| Formula | Case | Method | Remark | Result |
|---|---|---|---|---|
| clean Si(111)-2x2, adatom model | reaction Sb(CH3)3(g) → Sb(CH3)2* + CH3* (dissociative adsorption; Sb(CH3)2 goes to the Si rest atom and CH3 to the Si adatom) at an adatom and the nearest rest atom (bare Si and bare Si), 1.54 nm² supercell | r²SCAN+rVV10 | this method missed its lab check on barriers; a spin crossing wasn't calculated; the path was followed in a higher electronic state; the surface has already gained unpaired spins | surface reaction barrier from the adsorbed reactant, E_act 1.04 eV |
| α-cristobalite SiO2(101) surface with 4.9 single silanol groups/nm² | reaction O-Ge(OEt)3* + H2O → O-Ge(OH)(OEt)2* + EtOH (co-reactant's ligand exchange; following O-H* + Ge(OEt)4 → O-Ge(OEt)3* + EtOH; the grafted Ge is bonded to one O of the surface), cell area 1.63 nm² | HSE06-D3(BJ)//r²SCAN+rVV10 with a CCSD(T) cluster correction | r2SCAN+rVV10 missed its lab check on barriers; a higher saddle may lie on the way | E(TS) − E(adsorbed reactants) 1.19 eV; energy of the transition state with respect to the infinitely separated reactants 0.45 eV; ΔE‡_rev (adsorbed products → TS) 0.90 eV; overall activation energy (maximum energy increase from any state to any later state, including desorption) 1.19 eV |
| otherwise clean germanium (001)-(2×1) surface | reaction SiH2Cl* → SiHCl* + H* (decomposition of an adsorbed fragment; the group's H moves to a surface Ge atom that is three or more bonds from its site, and its Si atom bonds to a surface Ge atom that is two bonds from its site) at the two atoms of one dimer (Ge-SiH2Cl and Ge-Cl), 2.56 nm² supercell | rev-vdW-DF2//r²SCAN+rVV10 | r2SCAN+rVV10 missed its lab check on barriers; a higher saddle may lie on the way; a state with two lone dangling bonds may have a lower, spin-polarized form; other bonds change too; the reference surface relaxed to a lower form | activation energy 1.16 eV; backward reaction barrier 0.50 eV |
| amorphous Si3N4 terminated with 4.3 F atoms and 4.3 NH groups per nm² | etch step (*N)2(*NH)SiF + CHF3(g) → (*N)2SiF2 + *NH(CHF2) (CHF3 breaking the Si-N back bond (to *NH)), Si site with initial bond lengths Si-F 1.59 Å and Si-N 1.69, 1.80, 1.84 Å, breaking the 1.69 Å bond, 1.16 nm² cell | rev-vdW-DF2//r²SCAN+rVV10 | r2SCAN+rVV10 missed its lab check on barriers; a state is metallic, and so sensitive to the k-mesh; a structure isn't fully relaxed; its edge-sharing tetrahedra may be unusually reactive; one patch of a glass that a learned potential made; one site of one small amorphous model; other bonds change too; the surface is metastable, as it has a lower form | E(TS) − E(adsorbed reactants) 2.25 eV; ETS (relative to separated reactants) 1.95 eV; ΔE‡_rev 4.56 eV; overall Ea (max. rise from any state to a later state) 2.25 eV |